DFT results

the Cu-doped (11-23)[1-100] symmetric tilt GB in hcp Ru (solute concentration at the boundary of 1 atom/0.83 nm²) was studied in DFT-r2SCAN (remark: not checked against measurements; the host has moments that may be an artifact), where its free-surface segregation energy, ΔE_seg^FS, relative to substitutional solute in bulk Ru, with the solute where cleavage leaves it (negative = segregation favored) equals -1.48 eV.